{"formula": "Be at the coincidence interface of Cu(111) with Ru(0001)", "case": "one solute atom per 0.72 nm², matched at 13:12 surface cells, rotated by 16.1°, Ru strained by -2.7% and -2.7%", "xc": "DFT (r2SCAN)", "remark": "not checked against measurements; an idealized interface, with no sites tried inside the Ru; the conductor would break within itself first", "E(solute on Ru fracture surface) − E(substitutional solute in bulk Cu) [eV]": 0.26}
{"formula": "Pd at the Σ11 (332)[1-10] symmetric tilt grain boundary in fcc Cu", "case": "one solute atom per 1.20 nm²", "xc": "DFT (r2SCAN)", "remark": "not checked against measurements", "E_seg^FS (substitutional site in bulk Cu → most stable site on either fracture surface, negative = bound) [eV]": -0.17}
{"formula": "Se impurity at the coincidence-matched Cu(111)/Ta(110) (bcc) heterointerface", "case": "one solute per 0.78 nm² of interface, lattice-matched at 14:10 surface cells with a 10.2° twist, mismatch strain of 3.1% and -2.7% taken up by Ta", "xc": "DFT (r2SCAN)", "remark": "not checked against measurements; an idealized interface, with no sites tried inside the Ta; the conductor would break within itself first", "E(solute on Ta fracture surface) − E(substitutional solute in bulk Cu) [eV]": -4.33}